heavily Mn-doped 4H-SiC (P6_3mc) with 6.25% substitution on the Si sublattice (3.0×10²¹ cm⁻³), uncharged dopants in a regular array, each on a quasi-cubic site next to 4 carbon atoms, r2SCAN lattice as before doping, 3m symmetry at the dopant, SOC ignored / LAK on r2SCAN geometries (remark: not checked against measurements; another form is close in energy, and other methods may prefer it; the conduction band edge is ill-defined) / shift on doping of the fourth-lowest level into which the conduction band edge splits (minority spin) 1.083 eV / spectral weight of the fourth-lowest level into which the conduction band edge splits (minority spin) 8 %
MoO₂Br₂* → MoOBr₂* + O* on Mo(321) precovered with 16.2 B/nm², surface cell area 1.11 nm² / harmonic transition-state theory on rev-vdW-DF2 (remark: this method missed its lab check on clean surfaces' barriers; the barrier may be too high, as the path starts above the reactants' lowest state; the surface itself rearranges; the layer rearranges into a higher form than its reference, and a lower one may exist; the search may have missed a lower arrangement of the layer; a lower path, on which other bonds change too, may exist; may be too fast, as any rise to the separated fragments isn't counted; further bonds break past the saddle) / log10 of the reaction probability per gas-surface collision at 300 °C 0.0
4H-SiC, beryllium–germanium complex (Be(Si)–Ge(Si)), 4H polytype, charge -1, spin 1/2, on the hexagonal site of Si and the hexagonal site of Si, about C1 symmetry, nucleus: Si with 4 C at 1.86 to 1.90 Å, 1.86 Å from the atom with the most spin / DFT-HSE06 (remark: the isotropic part lacks core polarization) / smallest-magnitude principal value of the ²⁹Si hyperfine tensor 25.7 MHz / ²⁹Si hyperfine parameter A2 (principal values ordered by magnitude) 28.9 MHz / ²⁹Si principal hyperfine coupling constant of largest magnitude 30.7 MHz
Zn2SnO4 (P4122) with Mo on 25% of the Sn sites (3.1×10²¹ cm⁻³), periodic array of neutral dopants, at the undoped r2SCAN lattice, no spin-orbit coupling / LAK on r2SCAN geometries (remark: not checked against measurements; one dopant per cell can't show mixed charge states) / ratio of free-carrier concentration in the host bands to dopant concentration 0.00